DFT results

Ba5Rh3 (space group P63/mcm) by r2SCAN => electronic density of states at the Fermi level N(E_F) 0.56 per eV per atom
Ti8Sn2Te (space group C2/m) by r2SCAN => electronic density of states at the Fermi level N(E_F) 0.53 per eV per atom
TiFe2B4 (space group Immm) by r2SCAN => electronic density of states at the Fermi level N(E_F) 0.33 per eV per atom
Ca2PdZn16 (space group No. 160) by r2SCAN => electronic density of states at the Fermi level N(E_F) 0.30 per eV per atom